DFT results

crystal; space group; case; lab value; functional; remark; result
PbSe₂; I4/mcm, No. 140; pressure: 1 GPa; -; GFN1-xTB (tight binding); -; V/N 23.1 Å^3/atom
ZnAu₂CdBa; F222, No. 22; -; -; PBEsol; doubtful: it relaxed to a cell whose proportions differ from the given one's by over 8%; minimum optical phonon frequency ω_min at the Γ point (imaginary modes negative) 48.70 1/cm
Ga₂MnSO₃; P1, No. 1; -; -; r2SCAN; not the ground state; E_f -1.70 eV per atom
Mg₂GeO₄; Fd3̄m, No. 227; under biaxial strain of +2% in the (001) plane, other dimensions fixed; Mg2GeO4 (spinel, Fd-3m): optical gap = 5.1 eV (film, spectroscopic ellipsometry); PBEsol; -; calculated lowest direct bandgap 2.934 eV